Computed values

- amorphous Al2O3 surface with an OH density of 7.2 nm⁻², reaction O-[C3H9Si]* + MoO2(acac)2 → O-MoO(acac)2(O[C3H9Si])* (MoO2(acac)2 = bis(acetylacetonato)dioxomolybdenum) at a full inhibitor layer of (dimethylamino)trimethylsilane (bound by SiMe3(NMe2) + H* → SiC3H9* + C2H7N; 2.7 per nm²), less one molecule per cell,, slab cell with a surface area of 1.11 nm²: optB88-vdW//r2SCAN+rVV10 (remark: not checked against measurements; an unconfirmed saddle; crowded by its periodic images; one patch of a glass that a learned potential made; the slab has a lower form) ΔE‡ (from the adsorbed state) 2.51 eV